With r2SCAN+U, we obtain for Na2CuO2 (Cmc21) a volume of 12.1 Å³ per atom.